Simulation summary

r²SCAN gives Sc4GeS2 in R-3m an elastic shear modulus of 28 GPa and a Young's modulus E of 74 GPa.